DFT results

LaCN2F (P21/m), (110) surface, 12.6 Å film by SCAN+rVV10 (remark: doubtful: it includes the strain energy of another functional's geometry) → surface energy 0.71 J/m²
CdZn5Mg2Se8 (P-42m), middle pair by DFT-HSE06 → calculated widest gap near the Fermi level 2.469 eV, calculated gap between filled and empty levels 2.469 eV, interaction energy of the pair (negative for attraction) -0.041 eV
NiFe2Mn (11-20) (P3m1), d_slab = 4.9 Å by MEAM (force field) → surface energy 2.03 J/m²
NiSrSi3 (100) (I4mm), d_slab = 8.3 Å by DFT (LDA) → work function 3.95 eV
ULi3O4 (I4/mmm) by DFT-r2SCAN → largest spin moment on one atom 1.088 μB
NiIr (R-3m), Au substituting for Ni, 1-in-16 replacement by r²SCAN+rVV10 → density of states within about 0.4 eV of the Fermi level 1.325 states/eV per atom
Sr4PSe2 (Cmcm), Te substituting for P, 1 in 6 by DFT-PBEsol → density of states within about 0.4 eV of the Fermi level 0.497 states/eV per atom
AcMnOTe2 (C2/m), neutral Ar interstitial, 30-atom cell, from the pure elements by DFT-r2SCAN (remark: not the ground state) → defect formation energy 4.46 eV
HfAgZn (P-6m2) by DFT (LDA) (remark: doubtful: it includes the strain energy of another functional's geometry) → energy of formation -0.14 eV per atom
Na2SVO4F3 (P-1), neutral vanadium-on-S antisite defect, 44-atom simulation cell by DFT-HSE06 → calculated gap between filled and empty levels 1.223 eV, net spin moment of the cell 7 μB, largest spin moment on one atom 1.628 μB
Ga2NP (R3m), In substituting for Ga (next to 4 N), 1 in 16 by DFT-r2SCAN → lattice constant a 3.549 Å, lattice constant c 34.93 Å, mean distance from the doped site to its 4 nearest neighbours 2.218 Å, change in volume per atom 1.696 %
AlInB2P4 (Pmm2) by DFT-r2SCAN → lattice constant a 3.535 Å, lattice constant b 7.080 Å, lattice constant c 5.383 Å
ordered LuSe0.75S0.25 (Pm-3m), neutral vacant Lu site (next to 6 Se), 32-atom simulation cell by optB88-vdW → density of states within about 0.4 eV of the Fermi level 0.430 states/eV per atom
Co2PtNi8 (C2/m) by DFT-PBEsol → net moment 0.80 μB per atom
zinc-blende MgSe (F-43m), Te substituting for Mg, 1 in 27 by DFT-r2SCAN → substitution energy 4.46 eV
ZrHf2S3Se3 (P31m) by rev-vdW-DF2 → hole mass (harmonic mean over directions) 0.298 m_e
Li2O (001) (P42/mnm), d_slab = 4.6 Å by r²SCAN+D4 → electron affinity 1.77 eV
AlYGeO5 (Pbam), N substituting for O (next to 2 Ge), 1-in-20 replacement by DFT-r2SCAN → substitution energy 5.33 eV
NbSeBr3 (P2/c) by HSE06+SOC → calculated widest gap near the Fermi level 1.734 eV, calculated gap between filled and empty levels 1.734 eV
CoZr2Ge (010) (P21/m), d_slab = 11.2 Å by DFT-r2SCAN → surface energy 1.88 J/m²
Au2Rb2SeTe (010) (Amm2), d_slab = 7.0 Å by DFT-PBEsol (remark: doubtful: the cells may differ in a second way, such as a distortion that only some of them made, so their differences needn't come from the stated change) → surface energy 0.14 J/m²
V3Ag2S6Te (P-62m), N substituting for S (4-fold site), 16.7% N substitution by PBEsol+DMFT → largest lasting moment of a d shell in the paramagnet 0.378 μB, largest instantaneous moment of a d shell 1.806 μB
Au6MgBa2Si (11-20) (R-3m), d_slab = 13.5 Å by DFT-r2SCAN → work function 3.83 eV
Na5InO4 (Pmmn), (010) surface, 7.6 Å film by DFT-r2SCAN → surface energy 0.80 J/m²